DFT results

Task: estimate the MS2 result for I$_{2}$Yb [Pnnm, No. 58].
Answer: optical absorption threshold at 10 per micron 4.861 eV, optical reflectance for 589 nm light 12.08 %, 589 nm refractive index 2.065, absorption index k at 589 nm 0.000, 193 nm refractive index 2.281 and absorption index k at 193 nm 1.615

Task: estimate the DFT (PBEsol) result for ScTlSe2O8 [P-3m1].
Answer: optical absorption threshold at 10 per micron 4.210 eV, optical reflectance for 589 nm light 10.73 %, 589 nm refractive index 1.974, absorption index k at 589 nm 0.000, 193 nm refractive index 2.406 and absorption index k at 193 nm 0.954

Q: What does DD-PBE0 give for CO2 [R-3m] (at 1 GPa) (remark: doubtful: the result may have an error that comes from the set-up or the analysis)?
A: The optical absorption threshold at 10 per micron is 13.53 eV, the optical reflectance for 589 nm light is 3.153 %, the 589 nm refractive index is 1.432 and the 193 nm refractive index is 1.485.
Measurements on CO2 (cubic) at ambient pressure find a refractive index of 1.4 (at 589 nm, solid CO2).

Q: What does DFT (r2SCAN) give for Sr2ZrO2Se2 [I4/mmm]?
A: The optical absorption threshold at 10 per micron is 2.938 eV, the optical reflectance for 589 nm light is 20.73 %, the 589 nm refractive index is 2.671, the absorption index k at 589 nm is 0.007, the 193 nm refractive index is 2.459 and the absorption index k at 193 nm is 1.558.

Task: estimate the DFT (r2SCAN) result for Cd2As2O7 [P-1] (on the lattice of Mg2As2O7).
Answer: optical absorption threshold at 10 per micron 4.546 eV, optical reflectance for 589 nm light 10.64 %, 589 nm refractive index 1.968, absorption index k at 589 nm 0.000, 193 nm refractive index 2.136 and absorption index k at 193 nm 0.547

Task: estimate the DFT (PBEsol) result for MoO$_{12}$W$_{3}$ [I4mm, No. 107].
Answer: optical absorption threshold at 10 per micron 1.827 eV and 193 nm refractive index 1.511

Q: What does r²SCAN+D3(BJ) give for CS2 [Cmce] (at 2 GPa)?
A: The optical absorption threshold at 10 per micron is 3.040 eV, the optical reflectance for 589 nm light is 21.36 %, the 589 nm refractive index is 2.719, the absorption index k at 589 nm is 0.000, the 193 nm refractive index is 1.246 and the absorption index k at 193 nm is 0.161.

Task: estimate the DFT (PBEsol) result for NaLiRaSnS4 [I-4] (on the lattice of NaLiRaSnSe4).
Answer: optical absorption threshold at 10 per micron 2.940 eV, optical reflectance for 589 nm light 19.24 %, 589 nm refractive index 2.563, absorption index k at 589 nm 0.001, 193 nm refractive index 1.957 and absorption index k at 193 nm 1.888